Calculated properties

| compound | case | method | remark | E<sub>surf</sub> (mean of both faces, relative to the crystal and free HF at 0 K) [J/m²] | E<sub>form</sub> from bulk monoclinic P21/c and free molecular HF at 0 K [meV per cation] | ΔE<sub>bulk</sub> of the parent phase relative to the m-phase (P21/c) [meV per cation] | [E(slab + n HF) − E(bare slab) − n E(HF)]/n [eV] |
|---|---|---|---|---|---|---|---|
| a free-standing (110) film of 5 cation layers cut from polar orthorhombic (Pmn21) HfO2 | indexed on a 3.4 × 5.1 × 3.8 Å cell, with 1 HF taken up on each face per 47 Å² cell | r2SCAN on r2SCAN+rVV10 geometries | not checked against measurements | 0.65 | 313.0 | 125.0 | -2.234 |